At the r²SCAN+rVV10 level, AgHgBr$_3$ (silver mercury bromide) (space group Cmc2$_1$) shows a conduction-band mass along the layers of 0.37 m_e, a conduction-band density-of-states effective mass of 0.37 m_e, a conduction band effective density of states N$_c$ at 300 K of 5.5e+18 per cm³, an energy separation to the next conduction band of 0.99 eV, an effective mass (holes) of 1.9 m_e and an effective mass of holes within the layers of 2.2 m_e. According to r²SCAN+rVV10, magnesium wolframate (space group C2/c) has a conduction-band mass along the layers of 1.9 m_e, a conduction-band density-of-states effective mass of 2.3 m_e, a conduction band effective density of states N$_c$ at 300 K of 8.8e+19 per cm³, an energy separation to the next conduction band of 0.41 eV, an effective mass (holes) of 2.2 m_e and an effective mass of holes within the layers of 1.5 m_e. According to r²SCAN+rVV10, Sb$_2$O$_2$(SO$_4$) (space group P2$_1$2$_1$2) has a conduction-band mass along the layers of 0.90 m_e, a conduction-band density-of-states effective mass of 2.8 m_e, a conduction band effective density of states N$_c$ at 300 K of 1.2e+20 per cm³, an energy separation to the next conduction band of 0.07 eV, an effective mass (holes) of 2.4 m_e and an effective mass of holes within the layers of 1.9 m_e. According to r²SCAN+rVV10, Lu(OH)2Br (space group Pnma) has a conduction-band mass along the layers of 1.1 m_e, a conduction-band density-of-states effective mass of 1.1 m_e, a conduction band effective density of states N$_c$ at 300 K of 2.8e+19 per cm³, an energy separation to the next conduction band of 0.16 eV, an effective mass (holes) of 2.2 m_e and an effective mass of holes within the layers of 1.6 m_e. At the r²SCAN+U+rVV10 level, PuVCl$_5$ (plutonium vanadium chloride) (space group P2$_1$/m) shows a conduction-band mass along the layers of 20 m_e, a conduction-band density-of-states effective mass of 17 m_e, a conduction band effective density of states N$_c$ at 300 K of 1.8e+21 per cm³, a separation between the lowest conduction band and the next one of the same spin of 0.00 eV, an effective mass (holes) of 9.2 m_e and an effective mass of holes within the layers of 6.2 m_e. At the r²SCAN+rVV10 level, AgHg3Cl8 (space group P-1) shows a conduction-band mass along the layers of 20 m_e, a conduction-band density-of-states effective mass of 12 m_e, a conduction band effective density of states N$_c$ at 300 K of 9.9e+20 per cm³, a separation between the lowest conduction band and the next one of the same spin of 1.62 eV, an effective mass (holes) of 7.5 m_e and an effective mass of holes within the layers of 7.1 m_e. According to r²SCAN+rVV10, ScSeI (space group Pmmn) has a conduction-band mass along the layers of 1.3 m_e, a conduction-band density-of-states effective mass of 3.2 m_e, a conduction band effective density of states N$_c$ at 300 K of 1.5e+20 per cm³, an energy separation to the next conduction band of 0.00 eV, an effective mass (holes) of 0.47 m_e and an effective mass of holes within the layers of 0.35 m_e. According to r²SCAN+rVV10, WO(SO$_4$)$_2$ (space group P2$_1$/c) has a conduction-band mass along the layers of 9.8 m_e, a conduction-band density-of-states effective mass of 11 m_e, a conduction band effective density of states N$_c$ at 300 K of 9.4e+20 per cm³, an energy separation to the next conduction band of 0.00 eV, an effective mass (holes) of 27 m_e and an effective mass of holes within the layers of 33 m_e. According to r²SCAN+rVV10, CaSnS$_2$ (calcium tin sulfide) (space group P2$_1$/m) has a conduction-band mass along the layers of 0.17 m_e, a conduction-band density-of-states effective mass of 0.25 m_e, a conduction band effective density of states N$_c$ at 300 K of 3e+18 per cm³, an energy separation to the next conduction band of 0.70 eV, an effective mass (holes) of 0.17 m_e and an effective mass of holes within the layers of 0.12 m_e. According to r²SCAN+rVV10, SrAu2SnS4 (space group I222) has a conduction-band mass along the layers of 0.36 m_e, a conduction-band density-of-states effective mass of 0.41 m_e, a conduction band effective density of states N$_c$ at 300 K of 6.6e+18 per cm³, an energy separation to the next conduction band of 1.21 eV, an effective mass (holes) of 0.60 m_e and an effective mass of holes within the layers of 0.87 m_e. At the r²SCAN+rVV10 level, P2TeS8 (space group C2/m) shows a conduction-band mass along the layers of 0.14 m_e, a conduction-band density-of-states effective mass of 1.5 m_e, a conduction band effective density of states N$_c$ at 300 K of 4.4e+19 per cm³, an energy separation to the next conduction band of 0.44 eV, an effective mass (holes) of 2.7 m_e and an effective mass of holes within the layers of 2.0 m_e. According to r²SCAN+rVV10, Er2OBr3 (space group C2/m) has a conduction-band mass along the layers of 1.6 m_e, a conduction-band density-of-states effective mass of 2.5 m_e, a conduction band effective density of states N$_c$ at 300 K of 1e+20 per cm³, an energy separation to the next conduction band of 0.58 eV, an effective mass (holes) of 10 m_e and an effective mass of holes within the layers of 7.3 m_e. According to r²SCAN+U+rVV10, Ni$_2$MnCl$_6$ (nickel manganese chloride) (space group C2/m) has a conduction-band mass along the layers of 4.4 m_e, a conduction-band density-of-states effective mass of 13 m_e, a conduction band effective density of states N$_c$ at 300 K of 1.2e+21 per cm³, a separation between the lowest conduction band and the next one of the same spin of 0.00 eV, an effective mass (holes) of 2.6 m_e and an effective mass of holes within the layers of 1.7 m_e. At the r²SCAN+U+rVV10 level, TlVBr4 (space group C2/m) shows a conduction-band mass along the layers of 1.6 m_e, a conduction-band density-of-states effective mass of 5.3 m_e, a conduction band effective density of states N$_c$ at 300 K of 3e+20 per cm³, a separation between the lowest conduction band and the next one of the same spin of 1.30 eV, an opposite-spin CB edge relative to the overall CB minimum of 1.48 eV and an effective mass (holes) of 2.7 m_e. At the r²SCAN+rVV10 level, C$_7$H$_4$CoO$_2$S (space group C2/c) shows a conduction-band mass along the layers of 3.1 m_e, a conduction-band density-of-states effective mass of 4.2 m_e, a conduction band effective density of states N$_c$ at 300 K of 2.2e+20 per cm³, a separation between the lowest conduction band and the next one of the same spin of 0.05 eV, an effective mass (holes) of 9.0 m_e and an effective mass of holes within the layers of 6.0 m_e. At the r²SCAN+rVV10 level, thallic chloride (space group C2/m) shows a conduction-band mass along the layers of 0.62 m_e, a conduction-band density-of-states effective mass of 0.55 m_e, a conduction band effective density of states N$_c$ at 300 K of 1e+19 per cm³, an energy separation to the next conduction band of 0.56 eV, an effective mass (holes) of 3.2 m_e and an effective mass of holes within the layers of 4.7 m_e.